Calculated properties

| Formula | System | Method | Remark | Result |
|---|---|---|---|---|
| dissociation of Al(N(CH3)2)3Cl* into Al(N(CH3)2)3* and Cl* on Al/Ru-terminated RuAl(110) | - | optB88-vdW//rev-vdW-DF2 | the same calculation in rev-vdW-DF2 missed its lab check | activation energy from the adsorbed reactant 0.49 eV |
| the reaction (CH3)2NNH2* → N(CH3)2* + NH2* on Mo(110) precovered with 5.3 I per nm² | 1.12 nm² cell | rev-vdW-DF2 | this method missed its lab check on clean surfaces' barriers; the barrier may be too high, as the path starts above the reactants' lowest state; the layer rearranges into a higher form than its reference, and a lower one may exist | activation energy from the adsorbed reactant 0.77 eV; change in apparent activation energy relative to the clean surface, both measured from the gas phase 1.25 eV |
| the reaction RhH(PF3)4* → Rh(PF3)4* + H* on Rh(111) precovered with 5.7 CO per nm² | 1.57 nm² cell | rev-vdW-DF2 | this method missed its lab check on clean surfaces' barriers | activation energy from the adsorbed reactant 0.23 eV |
| reaction Cu(cyclo[CH2CH2CHCHCH2CHCHCH])* → Cu* + cyclo[CH2CH2CHCHCH2CHCHCH]* on Al/Cu-terminated η2-CuAl(001) (axes b < c < a) | - | RPBE//rev-vdW-DF2 | the saddle has no imaginary mode on a rigid slab | activation energy from the adsorbed reactant 0.44 eV |
| the reaction cyclo[CH2CH2CH2CH2CH]* → cyclo[CH2CH2CH2CHCH]* + H* on Ir(100) | - | r²SCAN+rVV10//rev-vdW-DF2 | the same calculation in rev-vdW-DF2 missed its lab check | activation energy from the adsorbed reactant 0.18 eV |
| reaction Cu(C2H5)* → Cu* + C2H5* on Al/Cu-terminated θ-CuAl2(101) | - | optB88-vdW//rev-vdW-DF2 | the same calculation in rev-vdW-DF2 missed its lab check; the top lies below the separated reactants or products | activation energy from the adsorbed reactant -0.01 eV |
| elementary step AlH(CH3)2* → Al(CH3)2* + H* on Al3Ta(110) (Al termination) with N(CH3)2 pre-adsorbed at 3.6 per nm² | 1.4 nm² surface supercell | RPBE//rev-vdW-DF2 | the reactant is unbound in this method, so this means little | activation energy from the adsorbed reactant 0.46 eV |
| the reaction CH3Br* → CH3* + Br* on Si-terminated ZrSi2(021) (axes c < a < b) | - | RPBE//rev-vdW-DF2 | - | activation energy from the adsorbed reactant 0.90 eV; E_a,app (from the gas-phase reactant) 0.90 eV |
| Si2H6* → SiH3SiH2* + H* step on an Ru(10-15) slab with 2.4 Me-amd per nm² already adsorbed | 1.69 nm² cell, Me-amd: N,N'-dimethylacetamidinate | r²SCAN+rVV10//rev-vdW-DF2 | the same calculation in rev-vdW-DF2 missed its lab check on clean surfaces' barriers; an adsorbate has partly split; an adsorbed state may be short-lived; it may split as it lands | activation energy from the adsorbed reactant 0.08 eV |
| reaction Co(tmeda)Cl2* → Co(CH3N(CH3)CH2CHN(CH3)CH3)Cl2* + H* on Si-terminated CoSi2(111) | tmeda: tetramethylethylenediamine | rev-vdW-DF2 | this method missed its lab check; the barrier may be far too high, as the path may not begin at the reactant's lowest pose; only an estimate, as no saddle converged | activation energy from the adsorbed reactant 0.76 eV; E_a,app (from the gas-phase reactant) -1.59 eV |
| reaction Al(MeCp)Cl* → AlCl* + (MeCp)* on Al-terminated D023-ZrAl3(110) | - | RPBE//rev-vdW-DF2 | - | activation energy from the adsorbed reactant 0.45 eV |
| reaction Hf(cyclo[CCHCHCHCH])CpCl* → Hf(cyclo[CCHCHCHCH])Cl* + (Cp)* on Hf/N-terminated HfN(100) | - | optB88-vdW//rev-vdW-DF2 | the same calculation in rev-vdW-DF2 missed its lab check | activation energy from the adsorbed reactant 1.09 eV |
| reaction Ni(tmeda)* → Ni(CH3N(CH3)CH2CHN(CH3)CH3)* + H* on Al-terminated NiAl(100) | tmeda: tetramethylethylenediamine | r²SCAN+rVV10//rev-vdW-DF2 | the same calculation in rev-vdW-DF2 missed its lab check; the barrier may be too low, as DFT didn't follow the whole path | activation energy from the adsorbed reactant 1.08 eV |
| surface reaction SiH2I2(ads) → SiH2I(ads) + I(ads) on Co/Si-terminated CoSi(100) initially covered with CH2CHCH2 at 3.4 per nm² | 1.17 nm² surface supercell | r²SCAN+rVV10//rev-vdW-DF2 | the same calculation in rev-vdW-DF2 missed its lab check on clean surfaces' barriers; the layer rearranges into a higher form than its reference, and a lower one may exist; it may split as it lands; the barrier may be too high, as the path starts above the reactants' lowest state; the slab's lower magnetic state isn't used | activation energy from the adsorbed reactant 0.71 eV |
| SiH2CH3* → SiHCH3* + H* on the Mo/Si-terminated (110) surface of tetragonal MoSi2 | - | rev-vdW-DF2 | this method missed its lab check | activation energy from the adsorbed reactant 0.24 eV |
| the reaction Hf(CH3)2Cp2* → Hf(CH3)2(Cp)* + (Cp)* on Si-terminated HfSi(210) (axes b < c < a) | - | RPBE//rev-vdW-DF2 | DFT didn't follow the whole path | activation energy from the adsorbed reactant 1.63 eV; E_a,app (from the gas-phase reactant) 1.67 eV |